K4Zn4As2BiSb (I4mm, #107) was studied in DFT (r2SCAN), where its enthalpy of formation equals -0.46 eV atom⁻¹.
Within rSCAN, MnTaC (P-62m, #189) (remark: doubtful: it includes the strain energy of another functional's geometry) is found to have an enthalpy of formation of -0.22 eV atom⁻¹.
Sc4In3Te (Cmmm) was studied in DFT (r2SCAN), where its enthalpy of formation equals -0.51 eV atom⁻¹.
Within DFT (r2SCAN), Cu4Pd (P4_2/m, #84) (remark: doubtful: it includes the strain energy of another functional's geometry) is found to have an enthalpy of formation of -0.07 eV atom⁻¹.
Within BLYP, ScYLi2Te4 (Imma, #74) (remark: doubtful: it includes the strain energy of another functional's geometry) is found to have an enthalpy of formation of -1.34 eV atom⁻¹.
Within RPA@r2SCAN, Zr3NbFe2 (P4/mmm) is found to have an enthalpy of formation of -0.06 eV atom⁻¹.
Within AM05, Na2InGaSe4 (I-4) is found to have an enthalpy of formation of -0.81 eV atom⁻¹.
V2NbP (Cmcm, #63) was studied in DFT (r2SCAN), where its enthalpy of formation equals -0.78 eV atom⁻¹.
Within DFT (r2SCAN), GaCa2Se4 (P2_1/c, #14) is found to have an enthalpy of formation of -1.51 eV atom⁻¹.
FeSc3S6 (R-3, #148) was studied in DFT (PBEsol), where its enthalpy of formation equals -1.48 eV atom⁻¹.
Within optB86b-vdW, Cu2HgSnSe4 (I-4) (remark: doubtful: it includes the strain energy of another functional's geometry) is found to have an enthalpy of formation of -0.23 eV atom⁻¹.
NbHfPb2Se6 (P4/mmm, #123) was studied in hybrid DFT (HSE06) (remark: doubtful: it includes the strain energy of another functional's geometry), where its enthalpy of formation equals -0.60 eV atom⁻¹.